| crystal | symmetry | case | method | remark | result |
|---|---|---|---|---|---|
| α-gallia | - | Pt(Ga) defect | r2SCAN with HSE06 band edges | spin-orbit coupling matters here, and is left out; less sure for a partly filled d or f shell; the host's gap may be too narrow | (+/2+) CTL above the VBM 0.77 eV; (+/2+) CTL below the CBM 3.87 eV |
| orthorhombic tritantalum pentanitride | - | Mo(Ta) defect, on the 8f site with 6 N neighbours at a mean 2.09 Å | r2SCAN with HSE06 band edges | less sure for a partly filled d or f shell; a charge may not be stable | (0/+) CTL above the VBM 1.77 eV; (0/+) CTL below the CBM 0.50 eV; (-/0) CTL above the VBM 1.99 eV; (-/0) CTL below the CBM 0.28 eV |
| interstitial Ga atom in phosphosilicate glass with P/Si ratio 1/8 | - | mean over cells' lowest sites | r²SCAN | not checked against measurements; the glass is a bond-switching model | (+/3+) CTL above the VBM 0.69 eV; (0/+) CTL above the VBM 4.55 eV |
| nitrogen substituting for oxygen in amorphous gallium zinc oxide with Ga:Zn = 2:1 | - | at an O site originally bonded to Ga at 1.85 Å, Ga at 2.03 Å, Zn at 2.12 Å, Zn at 2.15 Å | r²SCAN | a learned potential made the glass; not checked against measurements, and a related check on crystals missed; one site in one model; includes a lasting rearrangement of the glass | (-/+) CTL above the VBM 0.65 eV |
| rhombohedral IGZO | #160 | Au(In) defect | G0W0 from r2SCAN + r2SCAN relaxation energies | spin-orbit coupling matters here, and is left out; less sure for a partly filled d or f shell; the host's gap may be too narrow; not converged with the cell's size; not checked against measurements | (+/2+) CTL above the VBM 1.47 eV; (0/+) CTL above the VBM 1.83 eV; (-/0) CTL above the VBM 3.09 eV |
| α-quartz silicon(IV) oxide | - | N(O)–Cu(i) pair, in its lowest form at each charge | r²SCAN | one charge would lose its carrier to a band; not checked against measurements | (+/2+) CTL above the VBM -0.05 eV; dε(+2/+1)/dP, referenced to the VBM 51 meV/GPa; shift per unit pressure of the (+2/+1) trap depth measured from the conduction band edge, EC − ET 42 meV/GPa |
| H-adatom-decorated Cr_W in isolated 1L 2H-WS2 | - | - | r2SCAN+rVV10 + spin-orbit coupling | such values missed their lab check | (0/+) CTL above the VBM -0.04 eV; (0/+) CTL below the CBM 1.75 eV; CTL (+1/0) w.r.t. vacuum -5.76 eV; (-/0) CTL above the VBM 1.48 eV; (-/0) CTL below the CBM 0.23 eV; CTL (0/-1) w.r.t. vacuum -4.24 eV |
| rhombohedral yttrium oxide fluoride | - | Ru(i) defect | DD-RSH-CAM | a lower state may be missing; less sure for a partly filled d or f shell; an unsure finite-size correction; the carriers may be the host's own; a charge may not be stable; the host's gap may be too wide; this method missed its lab check | (4+/5+) CTL above the VBM 1.44 eV; (4+/5+) CTL below the CBM 7.08 eV |
| interstitial Ti inside the layer in free-standing monolayer 2H-MoS2 | - | - | rev-vdW-DF2 | such values missed their lab check | (2-/-) CTL above the VBM 2.17 eV; (2-/-) CTL below the CBM -0.45 eV; CTL (-1/-2) w.r.t. vacuum -3.99 eV |
| free-standing 2H-WSe2 monolayer containing W_Se next to V_Se in the opposite Se sublayer | - | - | r2SCAN+rVV10 + spin-orbit coupling | such values missed their lab check | (+/2+) CTL above the VBM -0.82 eV; (+/2+) CTL below the CBM 2.24 eV; CTL (+2/+1) w.r.t. vacuum -5.91 eV; (0/+) CTL above the VBM -0.02 eV; (0/+) CTL below the CBM 1.43 eV; CTL (+1/0) w.r.t. vacuum -5.11 eV |
| fluorite calcium difluoride | - | O(F) defect, in its lowest form at each charge | r²SCAN | a doubtful state; not checked against measurements | (0/+) CTL above the VBM 0.95 eV; dε(+1/0)/dP, referenced to the VBM -32 meV/GPa; shift per unit pressure of the (+1/0) trap depth measured from the conduction band edge, EC − ET 99 meV/GPa |
| ferroelectric LiTaO3 | R3c | interstitial F | r2SCAN with HSE06 band edges | a lower state may be missing; the host's gap is unsure; the carriers probably lie mostly on the host's atoms; the guest may have taken a host atom's site | (2+/3+) CTL above the VBM 1.23 eV; (2+/3+) CTL below the CBM 4.21 eV; (+/2+) CTL above the VBM 1.49 eV; (+/2+) CTL below the CBM 3.94 eV; (-/+) CTL above the VBM 2.34 eV; (-/+) CTL below the CBM 3.10 eV |
| hexagonal boron nitride | - | Ga(B) defect | G0W0 from r2SCAN + r2SCAN+rVV10 relaxation energies | may be too deep; the host's gap may be too narrow; not converged with the cell's size; not checked against measurements | (2-/0) CTL above the VBM 5.13 eV |
| baddeleyite-type hafnium dioxide | - | Te(O) defect, on the O site with 4 Hf neighbours at a mean 2.20 Å, net spin 0 μB at charge +6 and 1 μB at charge +5 | HSE06 | it has rearranged away from the named sites; one charge is never the lowest (negative U); an unsure charge correction | (5+/6+) CTL above the VBM 1.18 eV; (5+/6+) CTL below the CBM 4.54 eV |
| interstitial Ca in amorphous SiO2 | - | mean over cells' lowest sites | HSE06 on r2SCAN geometries | not checked against measurements; a learned potential made the glass | (0/2+) CTL above the VBM 4.74 eV |
| hexagonal lanthanum(III) oxide | #164 | Vac(O)–H(i) pair, in its lowest form at each charge | r²SCAN | the spin is unsure; one charge would lose its carrier to a band; not checked against measurements | (3-/2-) CTL above the VBM 4.25 eV; dε(-2/-3)/dP, referenced to the VBM 30 meV/GPa; shift per unit pressure of the (-2/-3) trap depth measured from the conduction band edge, EC − ET -28 meV/GPa |
| cubic scandium(III) oxide | - | Sn(Sc) defect, on the 8a site with 6 O neighbours at a mean 2.12 Å | r2SCAN with HSE06 band edges | the host's gap may be too narrow; this method missed its lab check | (-/+) CTL above the VBM 4.34 eV; (-/+) CTL below the CBM 1.35 eV |
| monoclinic ordered In0.125Al0.875N | #8 | C(N) defect, an ordered alloy, on the 2a site with 4 Al neighbours at a mean 1.92 Å | G0W0 from r2SCAN + r2SCAN relaxation energies | the host's gap may be too narrow; not converged with the cell's size; not checked against measurements | (-/0) CTL above the VBM 1.81 eV |
| interstitial H inside the layer of free-standing monolayer InSe | - | - | r2SCAN+rVV10 | such values missed their lab check | (-/+) CTL above the VBM 1.32 eV; (-/+) CTL below the CBM 0.75 eV; CTL (+1/-1) w.r.t. vacuum -4.95 eV |
| orthorhombic ordered Hf0.5Zr0.5O2 | #65 | B(i) defect | r2SCAN with HSE06 band edges | a lower state may be missing; an unsure finite-size correction; the carriers may be the host's own; a charge may not be stable; the host's gap may be too narrow; the carriers probably lie mostly on the host's atoms | (5-/4-) CTL above the VBM 4.89 eV; (5-/4-) CTL below the CBM 0.41 eV |
| cubic ordered InAs0.25P0.75 | #215 | Ta(i) defect, an ordered alloy | G0W0 from r2SCAN + r2SCAN+rVV10 relaxation energies | a lower state may be missing; spin-orbit coupling matters here, and is left out; less sure for a partly filled d or f shell; not converged with the cell's size; not checked against measurements | (+/2+) CTL above the VBM 0.99 eV |
| an adatom of Hf on free-standing monolayer 1T-HfSe2 | - | - | HSE06 | such values missed their lab check | (+/2+) CTL above the VBM 0.62 eV; (+/2+) CTL below the CBM 0.74 eV; CTL (+2/+1) w.r.t. vacuum -5.51 eV; (0/+) CTL above the VBM 0.75 eV; (0/+) CTL below the CBM 0.61 eV; CTL (+1/0) w.r.t. vacuum -5.38 eV |
| N_O in amorphous In-Ga-Zn-O (In:Ga:Zn = 4:2:3) | - | mean over sites | r²SCAN | a learned potential made the glass; not checked against measurements, and a related check on crystals missed | (-/+) CTL above the VBM 0.54 eV |
| cubic boron monoarsenide | - | Mo(i) defect | DD-RSH-CAM | a lower state may be missing; less sure for a partly filled d or f shell; this method missed its lab check | (0/+) CTL above the VBM 0.52 eV; (0/+) CTL below the CBM 1.27 eV |
| ZnTe | F-43m | B on Te's site | DD-RSH-CAM | spin-orbit coupling matters here, and is left out | (2-/-) CTL above the VBM 1.29 eV; (2-/-) CTL below the CBM 1.52 eV; (3-/2-) CTL above the VBM 2.12 eV; (3-/2-) CTL below the CBM 0.69 eV |
| cubic magnesium monoxide | #225 | Y(Mg) defect | r2SCAN with HSE06 band edges + a polaron self-interaction correction | less sure for a partly filled d or f shell; the host's gap may be too narrow; this method missed its lab check | (0/+) CTL above the VBM 6.03 eV; (0/+) CTL below the CBM 0.51 eV |
| cristobalite-like germanium(IV) selenide | #122 | vanadium at the germanium position | HSE06 | less sure for a partly filled d or f shell; a charge may not be stable; the host's gap may be too narrow; this method missed its lab check | (0/+) CTL above the VBM 0.08 eV; (0/+) CTL below the CBM 2.39 eV; (3-/-) CTL above the VBM 2.37 eV; (3-/-) CTL below the CBM 0.10 eV |
| elemental silicon-I | - | Sn(Si)–N(i) pair, in its lowest form at each charge | r²SCAN | - | (0/+) CTL above the VBM 0.36 eV; dε(+1/0)/dP, referenced to the VBM -6 meV/GPa; shift per unit pressure of the (+1/0) trap depth measured from the conduction band edge, EC − ET -12 meV/GPa |
| wurtzite GaN | P63mc | Fe on Ga's site | r2SCAN with HSE06 band edges | less sure for a partly filled d or f shell; a charge may not be stable; the host's gap may be too narrow; this method missed its lab check | (+/2+) CTL above the VBM 0.15 eV; (+/2+) CTL below the CBM 3.06 eV |
| Bi-for-S substitution in a freestanding 1T-phase SnS2 monolayer | - | - | r2SCAN+rVV10 + spin-orbit coupling | such values missed their lab check | (0/+) CTL above the VBM 0.89 eV; (0/+) CTL below the CBM 1.06 eV; CTL (+1/0) w.r.t. vacuum -6.22 eV; (-/0) CTL above the VBM 1.49 eV; (-/0) CTL below the CBM 0.46 eV; CTL (0/-1) w.r.t. vacuum -5.62 eV |
| zincblende Si0.5Ge0.5 | - | Vac(Ge)–Vac(Si) pair, an ordered alloy, in its lowest form at each charge | HSE06 | the spin is unsure; not checked against measurements | (2-/-) CTL above the VBM 0.65 eV; dε(-1/-2)/dP, referenced to the VBM 49 meV/GPa; shift per unit pressure of the (-1/-2) trap depth measured from the conduction band edge, EC − ET -66 meV/GPa |
| zincblende boron monophosphide | - | Ta(B) defect | r2SCAN with HSE06 band edges | spin-orbit coupling matters here, and is left out; less sure for a partly filled d or f shell; a charge may not be stable | (+/2+) CTL above the VBM 0.68 eV; (+/2+) CTL below the CBM 1.28 eV; (0/+) CTL above the VBM 0.70 eV; (0/+) CTL below the CBM 1.26 eV |